DFT results

compound & space group & theory & remark & result \\
\hline
Mg$_3$Y$_2$Zr & P4/mmm & PET-OMAD-S (machine-learned potential) & - & stiffness matrix element C44 46.81 GPa; Poisson's ratio (Hill) 0.280 \\
NbAuAl$_2$ & P4/mmm & MACE-MPA-0 (machine-learned potential) & - & stiffness matrix element C44 30.61 GPa; Poisson's ratio (Hill) 0.412; longitudinal sound velocity v$_l$ (polycrystalline) 4.716 km/s; transverse elastic wave velocity in the polycrystal 1.827 km/s; θ$_D$^el 243.2 K \\
RbPtO6Br & P312 & SevenNet-0 (machine-learned potential) & - & stiffness matrix element C44 13.64 GPa; Poisson's ratio (Hill) 0.317; longitudinal sound velocity v$_l$ (polycrystalline) 4.003 km/s; transverse elastic wave velocity in the polycrystal 2.074 km/s; θ$_D$^el 271.4 K \\
MgAl$_4$As$_4$Se & R3m & PET-OMat-S (machine-learned potential) & - & stiffness matrix element C44 26.13 GPa; Poisson's ratio (Hill) 0.272; longitudinal sound velocity v$_l$ (polycrystalline) 5.485 km/s; transverse elastic wave velocity in the polycrystal 3.068 km/s; θ$_D$^el 351.6 K \\
Mg$_3$Pt$_3$Ge & R-3m & PET-MAD-S 1.6 (machine-learned potential) & - & stiffness matrix element C44 23.41 GPa; Poisson's ratio (Hill) 0.404; longitudinal sound velocity v$_l$ (polycrystalline) 3.712 km/s; transverse elastic wave velocity in the polycrystal 1.493 km/s; θ$_D$^el 195.5 K \\
CsIn4I5 & I4/m & DFT (PBEsol) & - & stiffness matrix element C44 0.03 GPa \\
HfTa$_2$Al$_4$ & I4/mmm & DFT (PBEsol) & - & stiffness matrix element C44 89.86 GPa; Poisson's ratio (Hill) 0.234; longitudinal sound velocity v$_l$ (polycrystalline) 5.473 km/s; transverse elastic wave velocity in the polycrystal 3.225 km/s; θ$_D$^el 413.3 K \\
Zr$_4$TiGa & P4/mmm & MACE-MPA-0 (machine-learned potential) & doubtful: it relaxed to a cell whose proportions differ from the given one's by over 8% & stiffness matrix element C44 60.90 GPa; Poisson's ratio (Hill) 0.386; longitudinal sound velocity v$_l$ (polycrystalline) 4.644 km/s; transverse elastic wave velocity in the polycrystal 2.000 km/s; θ$_D$^el 244.3 K \\
Zn$_2$Si & Fm-3m & vdW-DF2 & - & stiffness matrix element C44 15.21 GPa; Poisson's ratio (Hill) 0.359; longitudinal sound velocity v$_l$ (polycrystalline) 3.642 km/s; transverse elastic wave velocity in the polycrystal 1.706 km/s; θ$_D$^el 213.2 K \\
Na2ZnSiTe4 & I-4 & DFT (PBEsol) & - & stiffness matrix element C44 11.10 GPa \\
In2Ga4PSb5 & P3m1 & SevenNet-l3i5+D3(BJ) (machine-learned potential) & - & stiffness matrix element C44 14.40 GPa; Poisson's ratio (Hill) 0.321; theoretical Vickers hardness (H$_v$, empirical model) 2.607 GPa; longitudinal sound velocity v$_l$ (polycrystalline) 3.447 km/s; transverse elastic wave velocity in the polycrystal 1.770 km/s; θ$_D$^el 192.5 K \\
SrAg$_2$Zn & R-3m & MACE-MPA-0 (machine-learned potential) & - & stiffness matrix element C44 15.16 GPa; Poisson's ratio (Hill) 0.283; longitudinal sound velocity v$_l$ (polycrystalline) 3.122 km/s; transverse elastic wave velocity in the polycrystal 1.718 km/s; θ$_D$^el 195.2 K \\
MoPt$_2$Cu & P4/mmm & EAM (force field) & - & stiffness matrix element C44 74.35 GPa; Poisson's ratio (Hill) 0.388; longitudinal sound velocity v$_l$ (polycrystalline) 4.024 km/s; transverse elastic wave velocity in the polycrystal 1.723 km/s; θ$_D$^el 238.7 K \\
BaCuP & I4$_1$md & PET-OMat-S (machine-learned potential) & - & stiffness matrix element C44 25.61 GPa; Poisson's ratio (Hill) 0.283; longitudinal sound velocity v$_l$ (polycrystalline) 4.244 km/s; transverse elastic wave velocity in the polycrystal 2.333 km/s; θ$_D$^el 269.9 K \\
LiAsSe2 & R3m & DFT (PBEsol) & - & stiffness matrix element C44 -0.15 GPa \\
In4NP2As & R3m & GFN1-xTB (tight binding) & - & stiffness matrix element C44 9.00 GPa; Poisson's ratio (Hill) 0.380; theoretical Vickers hardness (H$_v$, empirical model) 2.397 GPa; longitudinal sound velocity v$_l$ (polycrystalline) 3.977 km/s; transverse elastic wave velocity in the polycrystal 1.750 km/s; θ$_D$^el 202.7 K \\
CsRbHg$_2$Bi$_2$ & P4mm & MACE-MPA-0 (machine-learned potential) & - & stiffness matrix element C44 4.15 GPa; Poisson's ratio (Hill) 0.302; longitudinal sound velocity v$_l$ (polycrystalline) 1.745 km/s; transverse elastic wave velocity in the polycrystal 0.929 km/s; θ$_D$^el 89.74 K \\
ordered AlP$_{0.6}$Sb$_{0.4}$ & R3m & DFT (PBEsol) & - & stiffness matrix element C44 31.04 GPa; Poisson's ratio (Hill) 0.275; theoretical Vickers hardness (H$_v$, empirical model) 5.545 GPa; longitudinal sound velocity v$_l$ (polycrystalline) 5.987 km/s; transverse elastic wave velocity in the polycrystal 3.334 km/s; θ$_D$^el 384.8 K \\
InGa$_2$Zn & P4/mmm & HSE06 hybrid DFT & doubtful: it relaxed to a cell whose proportions differ from the given one's by over 8% & stiffness matrix element C44 4.69 GPa \\
In3Ga3N4As2 & P3m1 & PET-MAD-S 1.6+D3(BJ) (machine-learned potential) & - & stiffness matrix element C44 30.93 GPa; Poisson's ratio (Hill) 0.348; longitudinal sound velocity v$_l$ (polycrystalline) 5.069 km/s; transverse elastic wave velocity in the polycrystal 2.450 km/s; θ$_D$^el 321.4 K \\
LiSr2NS & P4/mmm & SevenNet-l3i5 (machine-learned potential) & - & stiffness matrix element C44 21.86 GPa; Poisson's ratio (Hill) 0.257; longitudinal sound velocity v$_l$ (polycrystalline) 5.043 km/s; transverse elastic wave velocity in the polycrystal 2.883 km/s; θ$_D$^el 343.8 K \\
PtNiCu$_6$ & P4/mmm & MACE-MPA-0 (machine-learned potential) & - & stiffness matrix element C44 91.51 GPa; Poisson's ratio (Hill) 0.330; longitudinal sound velocity v$_l$ (polycrystalline) 4.630 km/s; transverse elastic wave velocity in the polycrystal 2.331 km/s; θ$_D$^el 336.5 K \\
InGaSe$_3$ & P6$_3$/mmc & vdW-DF3-opt2 & - & stiffness matrix element C44 24.92 GPa; Poisson's ratio (Hill) 0.380 \\
BaCa$_2$Zn & P4/mmm & MACE-MPA-0 (machine-learned potential) & - & stiffness matrix element C44 11.59 GPa; Poisson's ratio (Hill) 0.251; longitudinal sound velocity v$_l$ (polycrystalline) 3.302 km/s; transverse elastic wave velocity in the polycrystal 1.905 km/s; θ$_D$^el 188.2 K \\
MgAuIn & F-43m & r2SCAN meta-GGA & - & stiffness matrix element C44 23.67 GPa; Poisson's ratio (Hill) 0.362; longitudinal sound velocity v$_l$ (polycrystalline) 3.543 km/s; transverse elastic wave velocity in the polycrystal 1.649 km/s; θ$_D$^el 196.3 K \\
Al$_2$PBi & I-42d & PET-OMat-S (machine-learned potential) & - & stiffness matrix element C44 42.41 GPa; Poisson's ratio (Hill) 0.258; longitudinal sound velocity v$_l$ (polycrystalline) 4.604 km/s; transverse elastic wave velocity in the polycrystal 2.630 km/s; θ$_D$^el 293.1 K \\
Ca$_2$LaAl$_9$ & R-3m & PET-OMat-S (machine-learned potential) & - & stiffness matrix element C44 35.16 GPa; Poisson's ratio (Hill) 0.249; longitudinal sound velocity v$_l$ (polycrystalline) 6.159 km/s; transverse elastic wave velocity in the polycrystal 3.562 km/s; θ$_D$^el 428.8 K \\
CsZnAs & P4/nmm & DFT (PBEsol) & - & stiffness matrix element C44 10.94 GPa; Poisson's ratio (Hill) 0.178; longitudinal sound velocity v$_l$ (polycrystalline) 2.607 km/s; transverse elastic wave velocity in the polycrystal 1.631 km/s; θ$_D$^el 176.9 K \\